Computed values

Sn2SbNbO6 [Pmm2]
functional: MACE-MPA-0 (machine-learned potential)
formation energy from the elements: -1.64 eV/atom

BaSrZrPbO6 [F-43m]
functional: SCAN
calculated smallest direct gap: 2.914 eV

Sn2BiTaO6 [#38]
functional: PBEsol
atomic volume: 16.2 A^3/atom

NbReMo2Se8 [#44]
functional: r2SCAN
electron effective mass: 0.66 mₑ

thortveitite (scandium disilicate), (001) plane strained biaxially by +1%
functional: rigid-ion Morse (force field)
total energy per atom referenced to zero strain: 1.635 meV per atom
mean in-plane stress (negative in compression): 2.216 GPa

MnFePtNi [#47], [100] axis strained uniaxially by +0.8%
functional: SevenNet-l3i5 (machine-learned potential)
atomic volume: 12.7 A^3/atom

CaYAsS [#123]
functional: LDA
density of states N(E) averaged over approximately E_F ± 0.2 eV: 0.042 states/eV per atom

palladium (Pd)
functional: r2SCAN
elastic stiffness c44: 63.27 GPa
ν_VRH: 0.395
longitudinal sound velocity v_l (polycrystalline): 4.531 km/s
transverse elastic wave velocity in the polycrystal: 1.891 km/s
Debye temperature derived from elastic moduli: 258.2 K
lab value: C44 71.2 GPa (single crystal), Poisson's ratio 0.375, longitudinal speed of sound 4540 m/s (fcc, 293 K), transverse speed of sound 2.005 km/s (cubic, 0 K), Debye temperature 275 K (fcc, 298 K, calorimetric)

ZrSnS2Se2 [#156], [1-100] axis strained uniaxially by +1%
functional: LDA
remark: doubtful: the gap is so narrow that the bands may be inverted
harmonic mean of the directional hole effective masses: 0.537 mₑ

TiSi2O6 [C222]
functional: LDA
calculated energy band gap: 4.27 eV

ordered AgIn0.5Al1.5 [#42]
functional: MACE-MPA-0 (machine-learned potential)
atomic volume: 19.2 A^3/atom

rhombohedral perovskite potassium niobate
functional: GW (G₀W₀@PBE)
calculated smallest direct gap: 4.679 eV

marcasite FeS2 [Pnnm], +1% biaxial strain in the (001) plane
functional: PBEsol
electron effective mass: 1.47 mₑ

LaCr4Fe5Ge4 [I4/mcm]
functional: PBE
atomic volume: 14.1 A^3/atom

ordered Ta0.5Nb0.5Sb [#44]
functional: PBEsol
compression modulus: 143 GPa

Pb2MgF6 [#139]
functional: PBE
mass per unit volume: 7.186 g/cm³
average distance from each atom to its closest neighbor: 2.221 Å
a-axis length: 3.955 Å
cell parameter along the c axis: 16.33 Å
mean bond length between the Mg site and its 6 nearest neighbours: 1.985 Å